Calculated properties

Task: estimate the DFT (r2SCAN) result for Au4V (space group I4/mmm, no. 139) ((001) in-plane biaxial strain of +1.5%) (remark: without LO-TO splitting).
Answer: highest zone-center phonon 243 cm-1

Task: estimate the SOGGA result for PtRuScZr (space group F-43m, no. 216) ((001) in-plane biaxial strain of +2%) (remark: without LO-TO splitting).
Answer: highest zone-center phonon 274 cm-1

Task: estimate the DFT (PBEsol) result for ZrSn3S6Se2 (space group C2/m) (remark: without LO-TO splitting).
Answer: highest zone-center phonon 312 cm-1

Q: What does PET-MAD-S 1.6 (machine-learned potential) give for LuCuSe2 (space group R-3m) (remark: without LO-TO splitting)?
A: The highest zone-center phonon is 303 cm-1.

Task: estimate the PET-OMat-S (machine-learned potential) result for Ir2NiTa (space group P4/mmm, no. 123) (remark: without LO-TO splitting).
Answer: highest zone-center phonon 200 cm-1

Task: estimate the DFT (LDA) result for CsMg4PAs2 (space group P4/mmm) (remark: without LO-TO splitting).
Answer: highest zone-center phonon 322 cm-1

Task: estimate the DFT (r2SCAN) result for FeTl3 (space group P42/mnm, no. 136) (remark: without LO-TO splitting).
Answer: highest zone-center phonon 219 cm-1

Q: What does PET-OMAD-S (machine-learned potential) give for rock-salt HfC (space group Fm-3m) (+3% biaxial strain in the (111) plane) (remark: without LO-TO splitting)?
A: The highest zone-center phonon is 385 cm-1.

Task: estimate the DFT (r2SCAN) result for F6FeLi (space group R-3, no. 148) (applied [0001]–[11-20] shear of +3.6%) (remark: without LO-TO splitting).
Answer: highest zone-center phonon 680 cm-1

Task: estimate the PET-MAD-S 1.6+D3(BJ) (machine-learned potential) result for BSi2As (space group I-42d) (+1.5% biaxial strain in the (001) plane) (remark: without LO-TO splitting).
Answer: highest zone-center phonon 728 cm-1

Task: estimate the hybrid DFT (HSE06) result for Hg2MgS5SeZn3 (space group Cm, no. 8) (remark: without LO-TO splitting).
Answer: highest zone-center phonon 352 cm-1

Q: What does HISS give for MoGeSi (space group I4mm) (remark: without LO-TO splitting)?
A: The highest zone-center phonon is 391 cm-1.